Calculated properties

Within r2SCAN with HSE06 band edges, the Se vacancy ($\mathrm{V_{Se}}$) in Mg$_{5}$Se$_{4}$S (space group Immm, No. 71) (lattice site 4j, frac. coords. 0.5 0 0.3, grown under conditions where the defect forms most readily) (remark: further charges may be stable) is found to have a formation energy with Fermi level at valence band top (charge +2) of -2.60 eV, a formation energy with Fermi level at valence band top (charge +1) of -0.60 eV and a formation energy with Fermi level at valence band top (charge 0) of 1.62 eV.
Within hybrid DFT (HSE06), the (10-11) surface of Sr$_{6}$YRh(BO$_{3}$)$_{6}$ (space group R-3, No. 148) (outermost layer a half-occupied layer of YO$_{2}$, subsurface B, from the bulk band edges) is found to have an ionization energy of 6.03 eV.
The Ge vacancy ($\mathrm{V_{Ge}}$) in GeS$_{2}$ (space group P4$_{2}$/nmc, No. 137) (at the defect's most favorable μ limit) was studied in r2SCAN+rVV10 with HSE06 band edges, where its formation energy with Fermi level at valence band top (charge -4) equals 9.98 eV.
Within DFT (r2SCAN), the (1 1 0) surface of CaMgSi$_{2}$O$_{6}$ diopside (outermost layer O, subsurface Mg, from the bulk band edges) is found to have an ionization energy of 7.74 eV.